DFT results

crystal	space group	theory	result	observed
InBa2F7	P4/mbm	r2SCAN	density 4.57 g/cm³; energy above competing phases 124 meV/atom; cohesive energy 4.83 eV/atom	-
VGd2O5	Pna21	r²SCAN+U	density 6.98 g/cm³; energy above competing phases 68 meV/atom	-
FeLa2S4	Pnma	r²SCAN+rVV10	density 4.55 g/cm³; energy above competing phases 74 meV/atom; cohesive energy 5.56 eV/atom	FeLa2S4 (monoclinic superstructure): density = 4.98 g/cm³ (X-ray density, X-ray diffraction)
Bi3Cu	Pmna	r²SCAN+rVV10	density 9.63 g/cm³; energy above competing phases 64 meV/atom; cohesive energy 2.88 eV/atom; states at Fermi level 0.27 per eV per atom	-